Within ωB97X-D3(BJ), the transition state of the gas-phase protolysis WH2Cp2 + CH3CH(CH3)OH → WH(CH3CH(CH3)O)Cp2 + H2 (singlet path) is found to have a H–H bond-forming distance of 0.96 Å and a Mayer bond order of the nascent H–H bond of 0.58.

the transition state of the gas-phase protolysis MoHCp2(OH) + H2O → MoCp2(OH)2 + H2 (singlet PES) was studied in ωB97X-D3(BJ), where its H–H bond-forming distance equals 1.00 Å and its Mayer bond order of the nascent H–H bond equals 0.42.

the transition state of the gas-phase protolysis GeH(NH2)3 + NH3 → Ge(NH2)4 + H2 (singlet path) was studied in ωB97X-D3(BJ), where its H–H bond-forming distance equals 1.19 Å and its Mayer bond order of the nascent H–H bond equals 0.47.

Within ωB97X-D3(BJ), the transition state of the gas-phase protolysis SiH3N(CH3)2 + CH3C(O)OH → SiH2(N(CH3)2)(OC(CH3)(O)) + H2 (singlet PES) is found to have a H–H bond-forming distance of 1.06 Å and a Mayer bond order of the nascent H–H bond of 0.38.

the transition state of the gas-phase silylation MoH2(EtCp)2 + SiH4 → MoH(EtCp)2(SiH3) + H2 (singlet path) was studied in ωB97X-D3(BJ), where its H–H bond-forming distance equals 1.29 Å and its Mayer bond order of the nascent H–H bond equals 0.22.